anatase-type TaNO(100) slab, 7.8 Å film; PBEsol; surface formation energy: 0.99 J/m2
ordered ScAs0.5Sb0.5(110) slab in P4/mmm, 11.2 Å film; HISS+SOC (remark: doubtful); E_vac − E_CBM: 4.32 eV
ordered Cd0.4Hg0.6Te in Imm2; HSE06; formation enthalpy: -0.40 eV/atom
Ti2Co in Fd-3m, Ti-site Nb (6-fold site), 1 in 16; r2SCAN; length of lattice vector a: 11.20 Å; ⟨d_NN⟩ (dopant site, 6-fold coordination): 2.511 Å; change in cell volume per atom: 0.868 %
La3Co3Ni3As5P in P1, middle pair; HSE06 (remark: doubtful: it includes the strain energy of another functional's geometry); energy change ΔE on forming the pair from isolated defects: 0.229 eV
TlCO2H(001) slab in Pnna, 11.7 Å film; PBEsol; E_vac − E_CBM: 3.33 eV
NaRhS2(11-20) slab in P-3m1, 10.8 Å film; SevenNet-l3i5 (machine-learned potential); surface formation energy: 0.71 J/m2
La2Lu4IrTe2 in Amm2; optPBE-vdW (remark: doubtful: the cell and its end members may not have kept one structure); enthalpy of mixing ΔH_mix from the P-62m end members La6IrTe2 and Lu6IrTe2: 110.0 meV atom⁻¹
ordered CaIrGe0.5Si0.5 in P4mm; HSE12s; DOS within ~0.4 eV of E_F: 0.395 states/eV per atom
Ni5Cu3In4 in P2/m, neutral Cu vacancy (next to 4 In and 8 Ni), 24-atom cell, from the pure elements; PBEsol; formation energy E_f: 1.19 eV
ScAlN2 in P3m1, (11-20) surface, 8.3 Å film; r2SCAN; E_vac − E_CBM: 1.88 eV
minium (red lead); HSE06; length of lattice vector a: 8.947 Å; unit-cell edge length c: 6.609 Å [lab value: a = 8.815, c = 6.563 Å (tetragonal)]
Hf2Pt2InSb in I-42d; r2SCAN; hole effective mass (harmonic mean over directions): 0.394 m_e
Ba2SrCaO4 in P4/mmm; PBEsol; bulk modulus B_0: 87 GPa
Mg8Cd8S4AsTe11 in C2; r2SCAN; largest on-site spin moment: 0.421 μ_B
ordered SiSe0.5S0.5 in C2; vdW-DF2; enthalpy of mixing ΔH_mix from the C2/m end members SiS and SiSe: 1.053 meV atom⁻¹